First-principles data

Q: What does r²SCAN+rVV10 give for Cs$_2$Mo$_3$S$_3$ [P$\bar{6}$m2]?
A: The highest plasma frequency is 3.77 eV and the ratio of the highest to the middle plasma frequency is 5.5.

Task: estimate the r²SCAN+rVV10 result for PdV2S6 [C2/m].
Answer: highest plasma frequency 3.42 eV and ratio of the highest to the middle plasma frequency 3.0

Task: estimate the r²SCAN+rVV10 result for ZrP$_2$ [Pnma].
Answer: highest plasma frequency 2.63 eV and ratio of the highest to the middle plasma frequency 1.1

Q: What does r²SCAN+rVV10 give for B4Ir2NdRu2 [P-4]?
A: The highest plasma frequency is 4.12 eV and the ratio of the highest to the middle plasma frequency is 3.2.

Q: What does r²SCAN+rVV10 give for ZrNiIn [P$\bar{6}$2m]?
A: The highest plasma frequency is 4.35 eV and the ratio of the highest to the middle plasma frequency is 6.2.

Q: What does r²SCAN+rVV10 give for PbLaYO$_2$ [C2/m]?
A: The highest plasma frequency is 5.83 eV and the ratio of the highest to the middle plasma frequency is 4.0.

Task: estimate the r²SCAN+rVV10 result for ordered W$_{0.5}$Mo$_{0.5}$Te [P$\bar{6}$].
Answer: highest plasma frequency 1.16 eV and ratio of the highest to the middle plasma frequency 1.4

Task: estimate the r²SCAN+rVV10 result for YAgHg [P$\bar{6}$m2].
Answer: highest plasma frequency 4.74 eV and ratio of the highest to the middle plasma frequency 1.2

Task: estimate the r²SCAN+rVV10 result for La$_3$Ge$_2$Cl$_3$ [C2/m].
Answer: highest plasma frequency 3.13 eV and ratio of the highest to the middle plasma frequency 3.6

Q: What does r²SCAN+rVV10 give for Pd3Bi2Se2 [C2/m]?
A: The highest plasma frequency is 3.95 eV and the ratio of the highest to the middle plasma frequency is 1.1.

Task: estimate the r²SCAN+rVV10 result for LaYSiI$_2$ [C2/m].
Answer: highest plasma frequency 3.04 eV and ratio of the highest to the middle plasma frequency 3.7

Q: What does r²SCAN+rVV10 give for Ca$_3$LaPd$_4$N$_4$ [P4/mmm]?
A: The highest plasma frequency is 6.33 eV and the ratio of the highest to the middle plasma frequency is 4.1.

Task: estimate the r²SCAN+rVV10 result for Lu$_4$ReTe$_2$ [I4/mcm].
Answer: highest plasma frequency 3.94 eV and ratio of the highest to the middle plasma frequency 4.5

Q: What does r²SCAN+rVV10 give for RbZr$_4$S$_8$ [I4/m]?
A: The highest plasma frequency is 2.85 eV and the ratio of the highest to the middle plasma frequency is 3.4.

Q: What does r²SCAN+rVV10 give for Ho$_3$Ru$_2$Ge$_3$ [Cmcm]?
A: The highest plasma frequency is 2.79 eV and the ratio of the highest to the middle plasma frequency is 1.5.

Task: estimate the r²SCAN+rVV10 result for CsPd$_3$Bi$_3$ [P6$_3$/m].
Answer: highest plasma frequency 4.99 eV and ratio of the highest to the middle plasma frequency 3.7

Q: What does r²SCAN+rVV10 give for Y$_4$CI$_5$ [C2/m]?
A: The highest plasma frequency is 2.54 eV and the ratio of the highest to the middle plasma frequency is 2.3.

Q: What does r²SCAN+rVV10 give for YRh$_3$Si$_2$ [Imma]?
A: The highest plasma frequency is 3.82 eV and the ratio of the highest to the middle plasma frequency is 2.0.

Task: estimate the r²SCAN+rVV10 result for La5B2N6 [C2/m].
Answer: highest plasma frequency 2.64 eV and ratio of the highest to the middle plasma frequency 1.5

Q: What does r²SCAN+rVV10 give for K$_2$PdH$_5$ [P4/mmm]?
A: The highest plasma frequency is 5.18 eV and the ratio of the highest to the middle plasma frequency is 5.1.

Q: What does r²SCAN+rVV10 give for Pd$_3$Bi$_2$S$_2$ [C2/m]?
A: The highest plasma frequency is 4.12 eV and the ratio of the highest to the middle plasma frequency is 1.1.

Task: estimate the r²SCAN+rVV10 result for KW$_3$O$_9$ [P6/mmm].
Answer: highest plasma frequency 4.76 eV and ratio of the highest to the middle plasma frequency 1.7

Q: What does r²SCAN+rVV10 give for K$_2$PdAs [Cmcm]?
A: The highest plasma frequency is 3.32 eV and the ratio of the highest to the middle plasma frequency is 3.0.

Q: What does r²SCAN+rVV10 give for NbW$_2$Te$_3$ [P2$_1$/m]?
A: The highest plasma frequency is 2.49 eV and the ratio of the highest to the middle plasma frequency is 2.0.